Simulation summary

monoclinic barium strontium tin oxide BaSrSn₂O₄ (P2₁); DFT-PBEsol; excess enthalpy over a mechanical mixture of P21/c BaSnO₂ and P21/c SrSnO₂: 15.02 meV/atom